{"formula": "IrRh2Al3", "sg": "P4/mmm", "xc": "PBEsol", "V/N [A^3/atom]": 13.2}